Simulation summary

Compound & Space group & Case & Theory & Result \\
\hline
CdSn$_{2}$O$_{2}$Br$_{2}$ & No. 12 & - & LDA & incompressibility 32 GPa \\
RuIrO4 & I41md & (110) surface, 6.7 Å film & MACE-MPA-0 (machine-learned potential) & surface energy σ 1.6 J/m2 \\